{"compound": "fluorinated monoclinic HfO₂(-111) surface at a F coverage of 18.3 nm⁻²", "system": "ligand transfer F* + HCl → Cl* + HF, which hands Cl to a top Hf atom (originally bonded to 5 F and 3 O), 1.31 nm² surface cell", "method": "rev-vdW-DF2//r²SCAN+rVV10", "remark": "r2SCAN+rVV10 missed its lab check on barriers; a higher saddle may lie on the way; no saddle was found; the ligand ends on another atom; the starting site has a lower form; the surface is metastable, as it has a lower form", "largest cumulative energy rise from any state to a later one on the reaction and desorption pathway [eV]": 0.73}
{"compound": "the gas-phase reaction TaCp(CO)4 → TaCp(CO)3 + CO", "method": "a collision-limit estimate on ωB97M-V//PBE0-D3(BJ) with Lindemann falloff", "remark": "not checked against measurements; a ground state's spin is unsure; the products need a change of spin", "upper-limit log10 k (k in s⁻¹) at 300 °C with 100 Pa of N₂ as bath gas": 2.6}